First-principles data

(001)-oriented Pb3SeTe2 surface in Immm, orthorhombic, film 13.4 angstroms in thickness; PBEsol; mean NN distance: 3.010 Å; extent of the slab's atomic coordinates along the surface normal: 11.52 Å; shortest interatomic contact: 2.883 Å
CuCrF4 in Cmmm, (100) surface, 6.8 Å film; PBE; surface energy: 0.79 J/m2
TaNbO5 in Pm, N substituting for O (next to 2 Ta), 1 in 20; LDA; net spin magnetisation per cell: 1 μB; maximum local spin moment: 0.474 μB
(110)-oriented θ-aluminium oxide surface, film 11.4 angstroms in thickness; PBEsol; ionization energy: 6.58 eV
Mg4AlNbO8 in I-4, neutral H interstitial, 28-atom cell; PBE; computed widest gap in the density of states around EF: 3.215 eV; computed highest occupied to lowest unoccupied eigenvalue gap: 0.000 eV
C4Si in R3m, rhombohedral; HSE06+D3(BJ); computed widest gap in the density of states around EF: 1.637 eV; computed highest occupied to lowest unoccupied eigenvalue gap: 1.637 eV
(11-20)-oriented PbSSnTe surface in R3m, rhombohedral, film 8.6 angstroms in thickness; HSE06; ionization energy: 4.77 eV
Cu2GeO4 in Fddd, orthorhombic, Sb_Ge, on 1 of 4 sublattice sites; PBEsol; density of states N(E) averaged over approximately EF ± 0.4 eV: 0.484 states/eV per atom
BiSbSeTe2 in P2/m, monoclinic, atomically thin sheet, 3 layers thick; PBE+D3(BJ); ionization energy: 4.79 eV
NbVO5 in Cm, (010) surface, 5.6 Å film; RPBE; computed Eg (direct): 2.150 eV
indium(II) selenide, Cd_In in a sheet, on 1 of 16 sublattice sites; PBEsol; work function: 5.44 eV
GeN3NaSi in Cm, monoclinic; PET-OMAD-S (machine-learned potential); cell volume per atom: 11.4 A^3/atom
(010)-oriented orthorhombic barium diiodide surface in Pnma, orthorhombic, film 10.9 angstroms in thickness; PBE; surface energy: 0.05 J/m2
BiRh2SbZr2 in R3m, rhombohedral, Se_Bi, on 1 of 4 sublattice sites; MACE-MPA-0 (machine-learned potential); energy of substitution: 0.28 eV
GaLi2SbZn2 in Pm, monoclinic, Ga_Sb⁰ (next to 6 Li and 5 Zn), 36 atoms per supercell, pure elements as reference; r2SCAN+SOC (remark: doubtful: it includes the strain energy of another functional's geometry); E_form: 0.74 eV
Na2ThF6 in P-62m, (10-10) surface, 15.6 Å film; PBEsol; computed Eg (direct): 6.590 eV